First-principles data

formula & system & functional & remark & segregation energy from the same sort of site in bulk NiAl (negative if bound) (most stable site) [eV] \\
\hline
O interstitial at the Σ3 (112)[1-10] symmetric tilt grain boundary of CsCl-type NiAl & with 1.24 solute atoms per square nanometre & RPBE & not checked against measurements & -0.97 \\